First-principles data

trigonal AsBaBiO6 in P312 was studied in HSE06, where its calculated minimum direct energy gap equals 3.256 eV.

ScPdAg in Cmcm (+3% shear strain between [010] and [100]) was studied in r2SCAN, where its mean density of states in a window of roughly ±0.2 eV centred on EF equals 0.462 states/eV per atom, its strain energy equals 2.763 meV/atom and its σ_shear equals 1.703 GPa.

orthorhombic Pt3Ti5 in Cmmm was studied in HSE03, where its calculated bandgap energy equals 0.00 eV.

Sr3PbO4 in Amm2 (+3% biaxial strain in the (100) plane) was studied in PBEsol (remark: without LO-TO splitting), where its highest Γ-point phonon frequency equals 297 cm-1.